Computed values

When AcCl$_{6}$Fr$_{2}$Li (space group Fm$\bar{3}$m) is calculated with r2SCAN+rVV10 shifted to the HSE06 gap, the onset of direct absorption at 10 per μm is 6.98 eV, the direct absorption at 589 nm is 0.00 per μm and the efficiency of an ideal solar cell 0.5 μm thick by direct absorption is 0.0 %.

We ran r2SCAN+rVV10 shifted to the HSE06 gap on Rb$_{2}$S$_{3}$Tl$_{2}$ (space group C2/m) and found that its onset of direct absorption at 10 per μm is 1.35 eV and its efficiency of an ideal solar cell 0.5 μm thick by direct absorption is 23.7 %.

We ran r2SCAN+rVV10 shifted to the HSE06 gap on C4N5S3 (space group P-1) and found that its onset of direct absorption at 10 per μm is 1.31 eV and its efficiency of an ideal solar cell 0.5 μm thick by direct absorption is 23.2 %.

When Eu$_{2}$Nb$_{2}$O$_{7}$ (space group C2/m) is calculated with r2SCAN shifted to the HSE06 gap, the onset of direct absorption at 10 per μm is 1.35 eV and the efficiency of an ideal solar cell 0.5 μm thick by direct absorption is 30.1 %.

When NaAsF6 (space group Fm-3m) is calculated with r2SCAN shifted to the HSE06 gap, the onset of direct absorption at 10 per μm is 9.15 eV, the direct absorption at 589 nm is 0.00 per μm and the efficiency of an ideal solar cell 0.5 μm thick by direct absorption is 0.0 %.

When LuO$_{6}$Ra$_{2}$Ta (space group Fm$\bar{3}$m) is calculated with r2SCAN shifted to the HSE06 gap, the onset of direct absorption at 10 per μm is 5.37 eV, the direct absorption at 589 nm is 0.00 per μm and the efficiency of an ideal solar cell 0.5 μm thick by direct absorption is 0.0 %.

When Mg3ZnO4 (space group P-43m) is calculated with r2SCAN shifted to the HSE06 gap, the onset of direct absorption at 10 per μm is 5.00 eV, the direct absorption at 589 nm is 0.00 per μm and the efficiency of an ideal solar cell 0.5 μm thick by direct absorption is 0.0 %.

When Cl$_{4}$Cs$_{2}$I$_{2}$Pt (space group I4/mmm) is calculated with r2SCAN+rVV10 shifted to the HSE06 gap, the onset of direct absorption at 10 per μm is 0.82 eV and the efficiency of an ideal solar cell 0.5 μm thick by direct absorption is 16.6 %.

When C$_{4}$H$_{6}$ClCuN$_{10}$ (space group P2/c) is calculated with r2SCAN+rVV10 shifted to the HSE06 gap, the onset of direct absorption at 10 per μm is 1.66 eV and the efficiency of an ideal solar cell 0.5 μm thick by direct absorption is 21.8 %.

We ran r2SCAN+U shifted to the HSE06 gap on perovskite CoF$_{3}$K (space group Pm$\bar{3}$m) and found that its onset of direct absorption at 10 per μm is 7.34 eV, its direct absorption at 589 nm is 0.00 per μm and its efficiency of an ideal solar cell 0.5 μm thick by direct absorption is 0.0 %.

When AcNp$_{3}$O$_{12}$Tl$_{4}$ (space group Im$\bar{3}$m) is calculated with r2SCAN shifted to the HSE06 gap, the onset of direct absorption at 10 per μm is 3.15 eV, the direct absorption at 589 nm is 0.00 per μm and the efficiency of an ideal solar cell 0.5 μm thick by direct absorption is 4.9 %.

We ran r2SCAN shifted to the HSE06 gap on cubic Pb2ScTaO6 (space group Fm-3m) and found that its onset of direct absorption at 10 per μm is 4.40 eV, its direct absorption at 589 nm is 0.00 per μm and its efficiency of an ideal solar cell 0.5 μm thick by direct absorption is 0.6 %.

When Cs2LiYBr6 (space group Fm-3m) is calculated with r2SCAN+rVV10 shifted to the HSE06 gap, the onset of direct absorption at 10 per μm is 5.64 eV, the direct absorption at 589 nm is 0.00 per μm and the efficiency of an ideal solar cell 0.5 μm thick by direct absorption is 0.0 %.

We ran r2SCAN shifted to the HSE06 gap on AcF$_{6}$In (space group Fm$\bar{3}$m) and found that its onset of direct absorption at 10 per μm is 8.70 eV, its direct absorption at 589 nm is 0.00 per μm and its efficiency of an ideal solar cell 0.5 μm thick by direct absorption is 0.0 %.

We ran r2SCAN shifted to the HSE06 gap on N$_{12}$P$_{6}$SZn$_{4}$ (space group I$\bar{4}$3m) and found that its onset of direct absorption at 10 per μm is 6.36 eV, its direct absorption at 589 nm is 0.00 per μm and its efficiency of an ideal solar cell 0.5 μm thick by direct absorption is 0.0 %.

When BiO$_{12}$Pa$_{3}$Rb$_{4}$ (space group Im$\bar{3}$m) is calculated with r2SCAN shifted to the HSE06 gap, the onset of direct absorption at 10 per μm is 3.51 eV, the direct absorption at 589 nm is 0.00 per μm and the efficiency of an ideal solar cell 0.5 μm thick by direct absorption is 3.5 %.

When C$_{11}$H$_{8}$N$_{3}$NiS$_{4}$ (space group P$\bar{1}$) is calculated with r2SCAN+rVV10 shifted to the HSE06 gap, the onset of direct absorption at 10 per μm is 1.87 eV and the efficiency of an ideal solar cell 0.5 μm thick by direct absorption is 12.8 %.

When KSbO3 (space group Fd-3m) is calculated with r2SCAN shifted to the HSE06 gap, the onset of direct absorption at 10 per μm is 4.75 eV, the direct absorption at 589 nm is 0.00 per μm and the efficiency of an ideal solar cell 0.5 μm thick by direct absorption is 0.1 %.

We ran r2SCAN+rVV10 shifted to the HSE06 gap on C$_{31}$H$_{26}$N$_{2}$O$_{4}$S$_{2}$ (space group P1) and found that its onset of direct absorption at 10 per μm is 1.85 eV and its efficiency of an ideal solar cell 0.5 μm thick by direct absorption is 23.9 %.

We ran r2SCAN shifted to the HSE06 gap on Rb2CaPbF6 (space group Fm-3m) and found that its onset of direct absorption at 10 per μm is 6.38 eV, its direct absorption at 589 nm is 0.00 per μm and its efficiency of an ideal solar cell 0.5 μm thick by direct absorption is 0.0 %.

When Cl$_{4}$Li$_{2}$Zn (space group Fd$\bar{3}$m) is calculated with r2SCAN shifted to the HSE06 gap, the onset of direct absorption at 10 per μm is 6.62 eV, the direct absorption at 589 nm is 0.00 per μm and the efficiency of an ideal solar cell 0.5 μm thick by direct absorption is 0.0 %.

We ran r2SCAN shifted to the HSE06 gap on CeNpO$_{6}$Rb$_{2}$ (space group Fm$\bar{3}$m) and found that its onset of direct absorption at 10 per μm is 4.32 eV, its direct absorption at 589 nm is 0.00 per μm and its efficiency of an ideal solar cell 0.5 μm thick by direct absorption is 0.0 %.

We ran r2SCAN shifted to the HSE06 gap on F$_{6}$Fr$_{2}$Si (space group Fm$\bar{3}$m) and found that its onset of direct absorption at 10 per μm is 9.71 eV, its direct absorption at 589 nm is 0.00 per μm and its efficiency of an ideal solar cell 0.5 μm thick by direct absorption is 0.0 %.

When Br$_{6}$GeMnRb$_{2}$ (space group Fm$\bar{3}$m) is calculated with r2SCAN+U+rVV10 shifted to the HSE06 gap, the onset of direct absorption at 10 per μm is 3.46 eV, the direct absorption at 589 nm is 0.00 per μm and the efficiency of an ideal solar cell 0.5 μm thick by direct absorption is 3.9 %.